DFT results

Compound & Space group & Theory & Plasma frequency [eV] & rms Fermi velocity ⟨v_F²⟩^(1/2) [×10⁵ m/s] & ρ$_0$ × λ [×10⁻¹⁶ Ω m²] & ω$_p$,min [eV] & Largest principal plasma frequency [eV] & Figure of merit ρλ along the optimal transport axis [×10⁻¹⁶ Ω m²] \\
\hline
AlAg$_2$Sc$_3$ & Cmmm & r2SCAN meta-GGA & 3.89 & 3.95 & 13.7 & 3.78 & 4.01 & 12.7 \\
AsTe & I4/mmm & r2SCAN+rVV10 & 7.84 & 14.4 & 11.7 & 7.53 & 7.99 & 11.4 \\